{"compound": "CuI + CH3OH → CuH(CH3O)I (gas phase, oxidative addition)", "method": "ωB97X-D3(BJ)", "remark": "a species has a lower, rearranged form; a species is a high-lying triplet, not what would really form", "Hirshfeld charge on the Cu in the product [e]": 0.42}